Calculated properties

Cu₇Au(100) in Fm-3m
functional: r2SCAN+rVV10
surface energy: 1.88 J/m2

MgHgSi₂P₄(100) in I-4
functional: r2SCAN+rVV10
surface energy: 1.16 J/m2

HfPtZn(021) in Cmcm
functional: GGA-PBEsol
surface energy: 1.96 J/m2

Bi₂₄PdTe₂₃Se₂₄(111) in P1
functional: r2SCAN+rVV10
remark: may be polar
surface energy: 0.36 J/m2

Tl8Ti8W7O34(SO6)F8 in C2, (11-1) surface
functional: r²SCAN
surface energy: 0.28 J/m2

MgMnO₃(10-17) in R-3
functional: r²SCAN
surface energy: 1.37 J/m2

InHf₃N₂(10-10) in P6₃/mmc
functional: r²SCAN
surface energy: 1.67 J/m2

Zn₅Al₇(032) in Pmm2
functional: r²SCAN
surface energy: 0.78 J/m2

LiBiBr4 in C2/m, (201) surface
functional: r2SCAN+D4
surface energy: 0.16 J/m2

BaCa₂Ti₂O₇(101) in I4/mmm
functional: r²SCAN
surface energy: 1.09 J/m2

Ti₈FeCu₃(110) in P4/mmm, treated as non-magnetic
functional: r²SCAN
surface energy: 2.17 J/m2

SnSi₂₃(210) in Pm-3n
functional: r²SCAN
surface energy: 1.02 J/m2

LaScPd₂Ge₂(01-12) in P-3m1
functional: r²SCAN
surface energy: 1.29 J/m2

BiGa₂Te₃(105) in Immm
functional: RPBE
remark: perhaps lowered by a distortion
surface energy: 0.06 J/m2

A15 Nb3Os in Pm-3n, (110) surface
functional: GGA-PBEsol
surface energy: 3.02 J/m2

Cu2CdSnTe2Se2 in Fmm2, (012) surface
functional: r2SCAN+rVV10
surface energy: 0.50 J/m2

UNiGa₅(112) in P4/mmm
functional: r²SCAN
surface energy: 1.23 J/m2

WMo₇(21-31) in R-3m
functional: r²SCAN
surface energy: 3.40 J/m2

Ni₄Ge₃Si(10-2) in P2₁/m, treated as non-magnetic
functional: r²SCAN
surface energy: 1.56 J/m2

BaAu₂In₂(111) in Pnma
functional: r²SCAN
surface energy: 0.71 J/m2

B8 AlAs(10-11)
functional: r²SCAN
surface energy: 0.45 J/m2

La3Al5O12 in Ia-3d, (110) surface
functional: r²SCAN
surface energy: 1.27 J/m2

CaZr₂Ir₂(103) in I4/mmm
functional: r²SCAN
surface energy: 1.31 J/m2

CaCu5 in P6/mmm, (11-20) surface
functional: r²SCAN
surface energy: 1.36 J/m2

Fe3Ni in Cmmm, (111) surface
functional: r²SCAN
surface energy: 2.55 J/m2

YRhAg(010) in Cmcm
functional: r²SCAN
surface energy: 1.33 J/m2

CaCu₃Ru₄O₁₂(211) in Im-3
functional: r²SCAN
surface energy: 1.52 J/m2

ZnC4H2O4·2H2O in Cc, (111) surface
functional: r2SCAN+rVV10
surface energy: 0.41 J/m2

Sr₄Ca₁₁VO₁₆(001) in I4/mmm
functional: r²SCAN
surface energy: 0.66 J/m2

Mg₇Zn₁₆BeS₂₄(12-1) in Pm
functional: r²SCAN
surface energy: 0.54 J/m2

ScCu₂(211) in I4/mmm
functional: r²SCAN
surface energy: 1.74 J/m2

Sc₆Se₂S(001) in P2₁/c
functional: r²SCAN
surface energy: 1.09 J/m2